Simulation summary

## SnSrS3 in R-3
HSEsol results
calculated minimum direct energy gap: 2.701 eV

## Mg2SeTe in R-3m, (11-20) surface, 8.0 Å film
DFT-LDA results
VBM depth below vacuum: 4.91 eV

## Nb4TiTa4 in Fmmm
DFT (PBEsol) results
calculated electronic band gap: 0.00 eV

## Al2B6N5P3 in P3m1, S atom occupying a P lattice site (SP) (site 1 of 3), 8.33% S doping
DFT (PBEsol) results
remark: doubtful
total magnetization of the cell: 0.213 μB
max. atomic spin moment m_s: 0.003 μB

## Ga3In3Se4Te2 in Cm, nanosheet, 1L
r2SCAN+D3(BJ) results
mean nearest-neighbor separation: 2.562 Å
vertical distance between the top and bottom atoms: 5.609 Å
lattice parameter a: 3.982 Å
cell parameter along the b axis: 20.67 Å

## HfCu2Se2S in P21/m
DFT-LDA results
calculated electronic band gap: 0.44 eV

## InPt2Ca2(100) surface in C2/c, t_film = 4.8 Å
HSE06 hybrid DFT results
calculated electronic band gap: 0.00 eV

## ordered Ba0.25Sr0.75S in Cmmm, Te atom occupying a S lattice site (TeS) (next to 1 Ba and 5 Sr), site fraction 1/16
HSE06 hybrid DFT results
calculated largest eigenvalue gap in the neighborhood of the Fermi level: 3.123 eV
calculated highest occupied to lowest unoccupied eigenvalue gap: 3.123 eV

## InBaGe(11-20) surface in P3m1, t_film = 11.4 Å
DFT-LDA results
vacuum work function: 3.61 eV

## ordered In0.5Al0.5N in Pmn21, neutral In monovacancy (VIn) (site 2 of 2), pure-element reservoirs, 32-atom supercell
MACE-MPA-0+D3(BJ) (machine-learned potential) results
formation energy E_f: 5.61 eV

## Al2NiPd6 in Fmmm
PET-OMat-S (machine-learned potential) results
compression modulus: 159 GPa

## Ga5Ba6O in R-3c
HISS results
remark: doubtful: the average over energy may be far from the value at the Fermi level itself, and can even change the other way
average DOS within approximately ±0.4 eV of the Fermi level: 0.402 states/eV per atom